Calculated properties

Q: What does RPBE ΔSCF on r2SCAN+rVV10 geometries give for a surface Ni atom (bonded to 5 Si, and to Ga of the adsorbate; 0.1 Å below the adsorbate-free surface's top heavy atom) beside intact adsorbed GaMe3 on bare NiSi(010), in the setting Pnma, whose b is the shortest axis (coverage 0.89 per nm²) (remark: its lab check passed, but had no case like this; the thin slab distorts; the surface is metastable, as it has a lower form; at best metastable, as a reacted form is lower)?
A: The core-level Ni 2p3/2 binding-energy shift (relative to the substrate's own line) is -0.58 eV.